First-principles data

formula; space group; system; method; tensile surface stress averaged over directions [N/m]
CrH2; I4/mmm; (100)-oriented surface, terminated by half a layer of CrH2, with CrH2 beneath; DFT-r2SCAN; 1.5